{"compound": "YPt7Sn2P2", "space_group": "I4/mmm", "method": "DFT (r2SCAN)", "states at Fermi level with spin-orbit coupling [per eV per atom]": 0.29}
{"compound": "Ac4O4Se3", "space_group": "Amm2", "method": "r2SCAN shifted to the HSE06 gap", "computed onset above band gap [eV]": 0.04, "onset of direct absorption at 10 per μm [eV]": 2.41, "direct absorption at 589 nm [per μm]": 0.00, "efficiency of an ideal solar cell 0.5 μm thick by direct absorption [%]": 15.5}
{"compound": "Zr23S32", "space_group": "P1", "method": "hybrid DFT (HSE06)", "computed band gap [eV]": 0.0}
{"compound": "Cs2HgI2F2", "space_group": "I4/mmm", "method": "DFT (r2SCAN)", "r2SCAN gap without the coupling [eV]": 2.34}
{"compound": "Y4Ni2AlGe4", "space_group": "C2/m", "method": "DFT (r2SCAN)", "interband ε2 (0.5 eV)": 26, "interband ε2 (0.75 eV)": 21, "interband ε2 (1 eV)": 25, "interband ε2 (1.25 eV)": 22, "interband ε2 (1.5 eV)": 21, "interband ε2 (2 eV)": 22}
{"compound": "Fe2NiRuP2", "space_group": "Pmc21", "method": "DFT (r2SCAN)", "resistivity times mean free path along worst axis [×10⁻¹⁶ Ω m²]": 30.6, "spin polarisation of current [%]": 22}
{"compound": "CaAgGa", "space_group": "Pnma", "method": "DFT (r2SCAN)", "field gradient Vzz (Ca) [×10²¹ V/m²]": 0.69, "field gradient's asymmetry (Ca)": 0.56, "quadrupole coupling size (Ca) [MHz]": 0.685, "highest NQR line (Ca) [MHz]": 0.142, "field gradient Vzz (Ag) [×10²¹ V/m²]": 6.83, "field gradient's asymmetry (Ag)": 0.37}
{"compound": "Ca3Ag2Sn3", "space_group": "Cmcm", "method": "DFT (r2SCAN)", "bulk modulus [GPa]": 51}
{"compound": "Cu6ZnGa2", "space_group": "C2/m", "method": "DFT (r2SCAN)", "mean Bader basin volume (Cu) [Å³]": 12.1, "mean Bader basin volume (Zn) [Å³]": 11.9, "mean Bader basin volume (Ga) [Å³]": 13.1}
{"compound": "defect chalcopyrite ZnGa2Se4", "space_group": "I-4", "method": "DFT (r2SCAN)", "elastic constant (C16) [GPa]": 0.6}
{"compound": "NaBeN", "space_group": "Cmce", "method": "DFT (r2SCAN)", "nearest neighbours (Be–N) [Å]": 1.64, "nearest neighbours (Na–N) [Å]": 2.54}
{"compound": "La2ZnO2", "space_group": "I4/mmm", "method": "hybrid DFT (HSE06)", "computed band gap [eV]": 0.0}